Simulation summary

formula & symmetry & system & method & isotropic ¹³C hyperfine coupling constant [MHz] & ¹³C anisotropic hyperfine parameter b (A∥ = a + 2b) [MHz] & ∫(ρ↑ − ρ↓) dV over the atom's Voronoi cell [electrons] \\
\hline
4H-SiC & P63mc & C on Si's site next to interstitial H, 4H polytype, charge 0, spin 1/2, on the hexagonal site of Si, about Cs symmetry, nucleus: C with 3 C at 1.57 Å and 1 H at 1.65 Å, part of the defect and with the most spin & PBEsol on HSE06 geometries & 63.1 & 51.0 & 0.432 \\